First-principles data

DD-PBE0 on HSE06 geometries predicts that iridium replacing zirconium in baddeleyite (ZrO2) (charge 0, spin 1/2, about C1 symmetry, nucleus: Zr with 7 O at 2.06 to 2.32 Å, 3.36 Å from the atom with the most spin) (remark: hardly checked against measurements for such a metal; the isotropic part lacks core polarization) has an axial hyperfine parameter b of ⁹¹Zr (defined by A∥ = a + 2b) of -1.07 MHz.